hybrid DFT (HSE06) run on CoAu2AgIn(11-20) slab [P3m1, no. 156], thickness t = 6.5 Å (remark: doubtful: it includes the strain energy of another functional's geometry) finished: surface energy = 0.8 J/m²
HISS run on WSi(110) slab [P4/nmm, no. 129], thickness t = 11.2 Å finished: work function = 4.6 eV
DFT (r2SCAN) run on TiCuGeSi(100) slab [P4/nmm, no. 129], thickness t = 5.4 Å finished: surface energy = 2.0 J/m²
SOGGA run on LaYAg2(110) slab [Fm-3m, no. 225], thickness t = 10.4 Å finished: calculated band gap = 0.0 eV
HISS+SOC run on Mg3Y2CuAu [Amm2, no. 38] finished: calculated band gap = 0.0 eV
PET-OMat-S (machine-learned potential) run on ordered NbAs0.5P0.5 [Imm2, no. 44] (remark: without LO-TO splitting) finished: highest zone-center phonon frequency = 359 cm⁻¹
DFT-LDA run on Ca4CdAg3 [Im-3m, no. 229] finished: density of states within about 0.4 eV of the Fermi level = 0.712 states/eV per atom
DFT-LDA run on Pd3Ni [P63/mmc], (0001) surface, 6.6 Å film finished: density of states within about 0.2 eV of the Fermi level = 2.018 states/eV per atom, spin polarisation near the Fermi level = -70.78 %, largest spin moment on one atom = 1.010 μB